## Pca2₁ ZrO2 with 6.25% Sr on cation sites, compensated by vacancies on 3.12% of O sites, stress-free, one quasi-random Zr30Sr2O62 cell
HSE06 results
remark: not checked against measurements
calculated E_gap (counting any defect levels): 5.10 eV

## Gd-doped tetragonal (P42/nmc) ZrO2 with Gd on 6.25% of cation sites and compensating vacancies on 1.56% of O sites, clamped to the polar phase's (111) plane at +3% biaxial strain, in its own lowest orientation, one quasi-random Zr30Gd2O63 cell
r²SCAN results
remark: not checked against measurements; the tetragonal cell is distorted, and is tetragonal only on average; 4f levels left out
calculated E_gap (counting any defect levels): 4.42 eV

## polar orthorhombic (Pca21) HfO2 with Ce on 12.5% of the cation sites, with the dopants filling adjacent cation planes in turn, normal to the polar phase's a axis, stress-free, Hf28Ce4O64 cell
r²SCAN results
remark: not checked against measurements
calculated E_gap (counting any defect levels): 2.23 eV

## Pca21-phase HfO2 with tin on 3.12% of its cation sites and charge-uncompensated vacancies on 3.12% of its O sites, stress-free, one quasi-random Hf31SnO62 cell, uniform polarization reversal with oxygen crossing the cation planes, through Pbcm
HSE06 on r2SCAN+rVV10 geometries results
calculated E_gap (at the transition state): 2.39 eV

## zinc-blende Al0.67Sc0.33N with charge-compensating vacancies on 2.08% of the cation sublattice and 2.08% of the N sublattice, stress-free, one quasi-random Al31Sc16N47 cell
HSE06 on r2SCAN+rVV10 geometries results
remark: this method missed its lab check
calculated E_gap (counting any defect levels): 1.54 eV

## tetragonal (P42/nmc) Hf0.5Zr0.5O2 with Te on 6.25% of the cation sites, stress-free, one quasi-random Hf15Zr15Te2O64 cell
r²SCAN results
remark: not checked against measurements
calculated E_gap (counting any defect levels): 3.84 eV

## Hf0.5Zr0.5O2, polar orthorhombic Pca21 structure, O sublattice 1.56% vacant with no charge compensation, stress-free, one quasi-random Hf16Zr16O63 cell, uniform polarization reversal through the tetragonal structure
HSE06 on r2SCAN+rVV10 geometries results
calculated E_gap (at the transition state): 2.30 eV

## Ti-alloyed polar Pca2₁ Hf0.5Zr0.5O2 with Ti on 6.25% of cation sites, (001) film at -2% biaxial strain, one quasi-random Hf15Zr15Ti2O64 cell, uniform polarization reversal with oxygen crossing the cation planes, through Pbcm
HSE06 on r2SCAN+rVV10 geometries results
calculated E_gap (at the transition state): 4.73 eV

## 5-layer stack of WSe2 in AbA CaC BcB AbA BaB stacking, sites lettered from the bottom, anions in capitals
HSE06 on r2SCAN+rVV10 geometries results
remark: not checked against measurements
calculated E_gap: 1.61 eV

## polar orthorhombic (Pca21) ZrO2 with Ce on 6.25% of the cation sites, (111) film at -2% biaxial strain, one quasi-random Zr30Ce2O64 cell, lowest unconstrained path found for polarization reversal in 32 formula units
HSE06 on r2SCAN+rVV10 geometries results
calculated E_gap (at the transition state): 4.02 eV

## monoclinic (P21/c) ZrO2 with C on 12.5% of the cation sites, stress-free, one quasi-random Zr28C4O64 cell
PBEsol results
remark: not checked against measurements
calculated E_gap (counting any defect levels): 2.75 eV

## non-polar orthorhombic (Pbcn) HfO2 with Cd on 6.25% of the cation sites and compensating vacancies on 3.12% of the O sites, stress-free, one quasi-random Hf30Cd2O62 cell
HSE06 on r2SCAN+rVV10 geometries results
remark: not checked against measurements
calculated E_gap (counting any defect levels): 4.49 eV

## P21/c monoclinic Hf0.5Zr0.5O2 with cation-site Ta (6.25%) and anion-site N (3.12%), stress-free, one quasi-random Hf15Zr15Ta2O62N2 cell
HSE06 on r2SCAN+rVV10 geometries results
remark: not checked against measurements
calculated E_gap (counting any defect levels): 4.85 eV

## rutile TiO2 with 2 Nd for Ti and 1 O vacancy in 8 formula units, lowest arrangement found, stress-free, space group P1
HSE06 on r2SCAN+rVV10 geometries results
remark: not checked against measurements; the rutile cell is partly reconstructed; 4f levels left out
calculated E_gap: 4.28 eV

## lanthanum-substituted ZrO2 in the ferroelectric o-phase (Pca21) with a cation doping level of 6.25%, a compensating vacancy concentration of 1.56% of O sites and sequential dopant filling of adjacent (001) cation layers, stress-free, Zr30La2O63 cell
LDA results
remark: not checked against measurements
calculated E_gap (counting any defect levels): 3.48 eV

## rutile TiO2 supercell (8 formula units) containing 2 oxygen vacancies and 2 Ca substituting for Ti, lowest arrangement found, stress-free, space group Amm2
PBEsol results
remark: not checked against measurements; the rutile cell is probably only metastable; the rutile cell is partly reconstructed; its symmetry isn't settled
calculated E_gap: 2.55 eV

## ZrO2 in the polar orthorhombic Pca2_1 structure with Y replacing 6.25% of the cations and O vacancies on 1.56% (compensating) and 3.12% (uncompensated) of the O sites, stress-free, one quasi-random Zr30Y2O61 cell
HSE06 results
remark: not checked against measurements
calculated E_gap (counting any defect levels): 1.83 eV

## (Ca, Zr)-codoped w-Al0.75Sc0.25N with Ca on 2.08% and Zr on 2.08% of cation sites, stress-free, one quasi-random Al34Sc12ZrCaN48 cell, uniform polarization reversal through the layered hexagonal structure
HSE06 on r2SCAN+rVV10 geometries results
calculated E_gap (at the transition state): 3.12 eV

## wurtzite-type AlN with Y substituting 8.33% of the cations in c-axis-oriented columns, stress-free, Al44Y4N48 cell
PBEsol results
remark: the same calculation in HSE06 missed its lab check
calculated E_gap (counting any defect levels): 3.79 eV

## Pca2₁ HfO2 with 18.8% Nd on cation sites, compensated by vacancies on 4.69% of O sites, stress-free, one quasi-random Hf26Nd6O61 cell
HSE06 results
remark: not checked against measurements; the polar phase is strongly distorted; 4f levels left out
calculated E_gap (counting any defect levels): 5.19 eV

## (Sc, Nb) co-doped SrHfO3 perovskite (1 Sc and 1 Nb on Hf sites per 8 f.u.), lowest arrangement found, stress-free, space group P-1
HSE06 on r2SCAN+rVV10 geometries results
remark: not checked against measurements
calculated E_gap: 4.60 eV

## antipolar orthorhombic (Pbca) Hf0.5Zr0.5O2 with La on 6.25% of the cation sites and compensating vacancies on 1.56% of the O sites, clamped to the polar phase's (001) plane at -1% biaxial strain, in its own lowest orientation, one quasi-random Hf15Zr15La2O63 cell
HSE06 on r2SCAN+rVV10 geometries results
remark: not checked against measurements
calculated E_gap (counting any defect levels): 5.15 eV

## polar orthorhombic (Pca21) ZrO2 with Pb on 6.25% of the cation sites and compensating vacancies on 3.12% of the O sites, stress-free, one quasi-random Zr30Pb2O62 cell
HSE06 on r2SCAN+rVV10 geometries results
remark: not checked against measurements
calculated E_gap (counting any defect levels): 3.93 eV

## polar orthorhombic (Pca21) ZrO2, (111) film at +1% biaxial strain
PBEsol results
remark: not checked against measurements
calculated E_gap: 3.85 eV